Simulation summary

## AlN (aluminum nitride) (P6<sub>3</sub>mc, hexagonal), ordered alloy with Ca substituting for 1 of 8 Al atoms, wurtzite structure, neutral Al7CaN8 cell of symmetry Cm, in tension along [0001], other stresses relaxed
r²SCAN results
remark: the cell distorts with no load, and only one orientation of that was followed
distance between the Al-N neighbours that the load stretches most (at 0% tensile strain): 1.946 Å
distance between the Al-N neighbours that the load stretches most (at 1% tensile strain): 1.959 Å
distance between the Al-N neighbours that the load stretches most (at 2.5% tensile strain): 1.981 Å
distance between the Al-N neighbours that the load stretches most (at 5% tensile strain): 2.027 Å
distance between the Al-N neighbours that the load stretches most (at 7.5% tensile strain): 2.090 Å
distance between the Al-N neighbours that the load stretches most (at 10% tensile strain): 2.177 Å